LDA run on Mo5Al2C2N (space group R-3m) finished: calculated band gap = 0.00 eV
PET-OMat-S (machine-learned potential) run on As1 C1 Cr4 Zn2 (space group P3̄m1) finished: elastic constant C44 = 79.62 GPa, Poisson's ratio (Hill average) = 0.340, longitudinal speed of sound in a polycrystal = 6.057 km/s, transverse speed of sound in a polycrystal = 2.982 km/s, elastic Debye temperature = 431.8 K
HSE06+D3(BJ) run on C₆H₉N₃S₂ (space group P2₁), at 1.5 GPa finished: calculated smallest direct gap = 2.808 eV
GGA-PBEsol run on Li2RaGeSe4 (space group I-42m), -2.4% uniaxial strain along [100] finished: volume = 25.8 Å³/atom
EAM (force field) run on Al1 Ni4 Zr5 (space group P4/m), +1.6% axial strain in the [110] direction finished: energy relative to the unstrained cell = 0.570 meV/atom, uniaxial stress, positive in tension = 0.679 GPa
GGA-PBEsol run on beryllium diphosphide (space group P2₁/c), biaxially strained by +1% in the (010) plane finished: hole mass (harmonic mean over directions) = 0.419 m_e, energy relative to the unstrained cell = 1.859 meV/atom, mean in-plane stress, positive in tension = 1.899 GPa
r2SCAN+D3(BJ) run on C14H9I (space group Pnma), at 6 GPa finished: longest distance from H to its first shell of neighbours = 1.081 Å, change in volume = -19.11 %
DSH run on ordered Hf₀.₅Zr₀.₅GeO₄ (space group P4̄2m) finished: calculated band gap = 3.55 eV